Computed values

Compound & Symmetry & Case & Functional & Remark & Result \\
\hline
HfNiSi & P$\bar{6}$2m, no. 189 & - & Boltzmann equation in r2SCAN & without scattering by electrons; metallic, and in good metals electrons carry most of the heat; the lattice part leaves out scattering by electrons, so may be too high & max-to-min anisotropy ratio of the phonon thermal conductivity at 300 K from r²SCAN BTE calculations 2.19; minimum over directions of the lattice thermal conductivity κ$_l$ at 300 K from r2SCAN Boltzmann transport 5.73 W/(m K); average lattice thermal conductivity at 300 K (r2SCAN) 8 W/(m K) \\
copper(II) niobate & I222, no. 23 & - & DFT-r2SCAN & - & calculated direct band gap 1.43 eV \\
Si2P2O & P-3m1 & - & DFT-HSE06 & - & calculated direct band gap 3.11 eV \\
GaRhMo3O8 & Cc & - & r2SCAN+U & - & largest atomic magnetic moment 1.53 Bohr magnetons; magnetisation μ$_{0M}$ 0.00 T \\
Cs$_2$NaLiHfO$_4$ & P$\bar{1}$, no. 2 & temperature: 300 & DFT-r2SCAN & - & r2SCAN BTE lattice thermal conductivity along c at 300 K 0.69 W/(m K) \\
BaYTiN$_3$ & C2/c, no. 15 & - & HSEsol & - & formation energy from the elements -1.57 eV atom⁻¹ \\
Sc$_2$Fe$_3$Co & P4$_3$32, no. 212 & - & DFT-r2SCAN & - & direction-averaged CLTE at 300 K (full QHA with r2SCAN) 9.7 ppm/K; r²SCAN fraction of the positive part of CTE(300 K) compensated by modes with γ$_i$ < 0 0.00 %; estimated high-T (∂P/∂T)_V from r2SCAN 3.80 MPa/K \\
Ru$_4$PrP$_{12}$ & Im$\bar{3}$ & - & DFT-r2SCAN & - & formation energy from the elements -0.74 eV atom⁻¹ \\
cuprous azide & I4$_1$/amd, no. 141 & - & MPB, on r2SCAN+rVV10 with the gap of HSE06 & - & shortest wavelength with anomalous dispersion in a waveguide 820 nm \\
Li$_2$Sn$_2$Te$_3$ & R$\bar{3}$m, no. 166 & - & r2SCAN+rVV10 & - & ρ$_{calc}$ 5.30 g/cm^3; energy relative to competing phases 42 meV per atom; cohesive energy 3.13 eV atom⁻¹ \\
MgZr$_4$N$_6$ & P$\bar{1}$, no. 2 & - & DFT-HSE06 & - & calculated band-gap energy 1.57 eV \\
Sc3HfN4 & Pm-3m & - & DFT-r2SCAN & - & mean atomic volume 11.3 Å^3/atom \\
Ba$_4$SrGe$_2$N$_6$ & Cc, no. 9 & - & DFT-r2SCAN & - & mean atomic volume 19.7 Å^3/atom \\
(110)-oriented TiSnO$_3$ surface & I4/m, no. 87 & - & DFT-r2SCAN & - & surface energy 0.21 J m-2 \\
Tm$_{15}$H$_4$O$_{15}$F$_{11}$ & P3m1, no. 156 & - & DFT-r2SCAN & - & shear modulus 65 GPa; E-modulus 166 GPa \\
AlTe & R3m & - & r2SCAN+rVV10 & - & shear modulus 16 GPa; E-modulus 40 GPa \\